Calculated properties

crystal	symmetry	system	expt.	method	remark	result
Pd$_{5}$S$_{2}$ (palladium sulfide)	P$\bar{1}$, No. 2	-	-	HSE06 hybrid DFT	-	electronic density of states near the Fermi level (within about 0.4 eV) 0.383 states/eV per atom
Sc$_{8}$C$_{3}$Se$_{3}$O	R$\bar{3}$m, No. 166	B-on-C substitution, 1 in 6	-	HISS	-	electronic density of states near the Fermi level (within about 0.4 eV) 0.248 states/eV per atom
Rb$_{2}$ThAg$_{2}$Se$_{4}$ (rubidium thorium silver selenide)	C2/m, No. 12	Sb-on-Se substitution (4-fold site), 25% Sb	-	r2SCAN meta-GGA	-	theoretical energy gap between occupied and unoccupied states 0.000 eV
alpha-quartz GeO$_{2}$	P3$_{1}$21, No. 152	Cd-on-Ge substitution, 16.7% Cd	undoped GeO2 (hexagonal, quartz type, P3121): band gap 6.6 eV	CAM-B3LYP	doubtful	theoretical widest gap in the density of states around E$_{F}$ 4.778 eV
LaIrPdAs2	P4/nmm	Sn substituting for As (5-fold site), 1 in 16	-	HSE06 hybrid DFT	doubtful: the differences between the cells may be largely numerical noise or rounding	electronic density of states near the Fermi level (within about 0.4 eV) 0.336 states/eV per atom
K$_{2}$Li$_{2}$SnTe$_{4}$ (potassium lithium tin telluride)	-	(110) slab, about 9 Å thick (on the ordered crystal's own axes), with Se for the outermost Te	-	N12-SX	-	ionisation energy 5.80 eV
Fe-Co compound Fe$_{7}$Co	P4/mmm, No. 123	-	-	PBEsol+DMFT	-	maximum long-time d-shell magnetic moment in the paramagnetic phase 1.824 μB; largest instantaneous d-electron local moment 2.362 μB
ordered TiIrCoGa$_{0.5}$Al$_{0.5}$	P$\bar{4}$m2, No. 115	Nb-on-Ti substitution (site 1 of 2), 1 in 8	-	r2SCAN meta-GGA	-	electronic density of states near the Fermi level (within about 0.4 eV) 0.317 states/eV per atom; electron spin polarization in an energy window around E$_{F}$ 94.02 %; net spin magnetic moment per cell 9 μB; largest local magnetic moment (spin contribution) 1.368 μB